DFT results

Crystal; Space group; Theory; Result
KVP2O7; P21/c; r²SCAN+U; "electric field gradient V_zz at K -1.32 ×10²¹ V/m²; η_Q(K) 0.38; abs(C_Q) for K 1.92 MHz; highest zero-field quadrupole resonance frequency of the K nuclei 0.983 MHz; electric field gradient V_zz at V -8.77 ×10²¹ V/m²; η_Q(V) 0.12"
Hf2Ta3Si4; P21/c; r²SCAN; "Hf 5d orbital occupancy per atom 3.2; occupied Hf 5d band center relative to the Fermi level -3.08 eV; Ta 5d orbital occupancy per atom 4.3; occupied Ta 5d band center relative to the Fermi level -3.16 eV; Si 3p orbital occupancy per atom 2.9; occupied Si 3p band center relative to the Fermi level -4.32 eV"
Zn4Au3La2Ge; No. 115; r²SCAN; "width of the energy range where the principal components of Re ε differ in sign 0.00 eV; average interband ε₂ between 800 and 2500 nm 42"
PtRhFeNb; No. 47; r²SCAN; "real permittivity ε′ at 633 nm 12; imaginary part of the relative permittivity at 633 nm 49"
ScFeAg2O4; No. 164; r²SCAN+U; volume per atom 13.2 Å3/atom
CuLiKBr4; No. 2; r²SCAN+rVV10; "energy above hull (E_hull) 51 meV atom⁻¹; atomization energy per atom 2.99 eV atom⁻¹; density 3.52 g/cc"
Ba4P2S; No. 227; r²SCAN+rVV10; "minimum barium–sulfur bond distance d_min 3.12 Å; minimum barium–phosphorus bond distance d_min 3.19 Å"
LaAs2; No. 64; r²SCAN+rVV10; "absorptive part of the interband relative permittivity at 3 eV 8.3; absorptive part of the interband relative permittivity at 5 eV 11"
AuW4Ta5; No. 123; r²SCAN; "L* value 78; color coordinate a* 2; CIELAB b* (+ yellow, − blue) 6; C*_ab 6"
Ba7Ti2Nb4O21; R-3m; r²SCAN; "average Bader volume of Ba 21.5 Å3; average Bader volume of Ti 7.2 Å3; average Bader volume of Nb 9.2 Å3; average Bader volume of O 13.1 Å3"
ZnBi2O5; No. 61; r²SCAN; "average Bader volume of Bi 16.3 Å3; average Bader volume of Zn 10.1 Å3; average Bader volume of O 13.8 Å3"
GeSi15; No. 2; r²SCAN; "conduction-band density-of-states effective mass 1.1 m_e; electron effective density of states (Nc) at room temperature 2.9e+19 cm⁻³; energy of the next conduction band above the lowest one 0.06 eV; effective mass of holes 0.32 m_e; valence-band density-of-states effective mass 1.1 m_e; valence band effective density of states N_v at room temperature 2.9e+19 cm⁻³"
VLi2O2F; No. 12; r²SCAN+U; "electric field gradient V_zz at F -0.64 ×10²¹ V/m²; η_Q(F) 0.20"
U3Tl2CsS8; No. 8; r²SCAN+rVV10; "effective mass of electrons along the crystallographic a axis 1.1 m_e; electron effective mass along the b axis 4.0 m_e"
MoAcN3; No. 15; r²SCAN; "N 2p orbital occupancy per atom 3.9; normalized first moment of the occupied N 2p projected density of states about the VBM -1.97 eV"
Al6Ga2Ag3; No. 166; r²SCAN; "Ag 4d orbital occupancy per atom 9.8; occupied Ag 4d band center relative to the Fermi level -5.79 eV; Ga 4s orbital occupancy per atom 1.1; occupied Ga 4s band center relative to the Fermi level -5.65 eV; Ga 4p orbital occupancy per atom 2.0; occupied Ga 4p band center relative to the Fermi level -4.54 eV"
PtZr2Mg; No. 99; r²SCAN; "minimum magnesium–platinum bond distance d_min 2.81 Å; minimum zirconium–platinum bond distance d_min 2.81 Å; shortest Zr–Zr distance 3.13 Å"
C13H9Cl2N5; No. 2; r²SCAN+rVV10 shifted to the HSE06 gap; "index of refraction at 589 nm for light polarized 41° from the c-axis 1.66; principal refractive index at 589 nm (48° from b) 1.95; refractive index at 589 nm in a direction 37° from the a axis 2.02"
SnCo6Sc12; No. 204; r²SCAN; "unscreened plasma frequency 1.26 eV; Fermi velocity v_F (rms) 1.74 ×10⁵ m/s; bulk resistivity × electron mean free path 58.1 ×10⁻¹⁶ Ω m²; current spin polarization 11 %"
FeThF6; I4/mmm; HSE06; max. abs. magnetic moment per Fe atom (within atomic spheres) 3.48 μ_B
AlPtRhNi; No. 119; r²SCAN; "unscreened plasma frequency 5.23 eV; Fermi velocity v_F (rms) 5.03 ×10⁵ m/s; bulk resistivity × electron mean free path 12.2 ×10⁻¹⁶ Ω m²; minimum plasma frequency 4.66 eV; largest intraband plasma frequency 6.20 eV; figure of merit ρλ along the optimal transport axis 9.66 ×10⁻¹⁶ Ω m²"
GaInPtCa; No. 12; r²SCAN; theoretical E_g 0.00 eV
Mo4La3O16F; No. 2; r²SCAN; "electric field gradient V_zz at F -3.58 ×10²¹ V/m²; η_Q(F) 0.71"
Pd2LiO4; No. 74; r²SCAN; "minimum palladium–oxygen bond distance d_min 2.01 Å; minimum lithium–oxygen bond distance d_min 2.03 Å"
NpPbCs2S4; No. 10; r²SCAN+rVV10; "energy above hull (E_hull) 0.0 meV atom⁻¹; atomization energy per atom 4.22 eV atom⁻¹; density 5.69 g/cc; formation energy E_f calculated with spin–orbit coupling (SOC) -1.451 eV atom⁻¹"
BaYMg2Au4; R-3m; r²SCAN; "free-carrier plasma energy without interband screening 4.42 eV; minimum unscreened ħω_p over polarizations 2.83 eV; lowest plasmon frequency 9.05 eV; localized surface plasmon resonance quality factor −ε_1/ε_2 at 633 nm 0.66; solar absorptivity of the opaque material 34 %; T_vis of a 10 nm film 40 %"
Al4ZnPd3La2; No. 115; r²SCAN; "width of the energy range where the principal components of Re ε differ in sign 0.00 eV; average interband ε₂ between 800 and 2500 nm 37"
Pt2ZrSc2; No. 127; r²SCAN; "electronic density of states N(E_F) with SO coupling 0.94 per eV per atom; cohesive energy per atom with spin-orbit coupling (SOC) 5.78 eV atom⁻¹"
Al3Pt4TiY2; No. 115; r²SCAN; "Y 4d orbital occupancy per atom 2.0; occupied Y 4d band center relative to the Fermi level -2.49 eV; Ti 3d orbital occupancy per atom 2.8; occupied Ti 3d band center relative to the Fermi level -2.06 eV; Pt 5d orbital occupancy per atom 9.0; occupied Pt 5d band center relative to the Fermi level -4.13 eV"
LaPd8In2; C2/m; r²SCAN; "minimum palladium–indium bond distance d_min 2.70 Å; shortest Pd–Pd distance 2.73 Å; minimum lanthanum–palladium bond distance d_min 2.86 Å"
Ti3NbIr; P-1; r²SCAN; "average Bader volume of Ti 11.8 Å3; average Bader volume of Nb 19.7 Å3; average Bader volume of Ir 25.6 Å3"
Er2H2IBr3; No. 156; r²SCAN+rVV10; "ab-plane effective electron mass 1.2 m_e; electron effective mass along c 0.70 m_e"